Computed values

crystal; case; functional; Cu z-coordinate relative to the top atoms of the clean slab (positive towards vacuum) [Å]; deviation of the copper atom from the regular lattice position [Å]; Cu–Si NN distance [Å]; Cu–Ir NN distance [Å]; AIM atomic charge q_Cu [e]; maximum host-atom displacement [Å]
one Cu atom filling a single Si vacancy in the top atomic layer of the Si-terminated (011) facet of IrSi; cell edges b₀ < a₀ < c₀; rev-vdW-DF2; 0.21; 0.23; 2.53; 2.56; 0.18; 0.22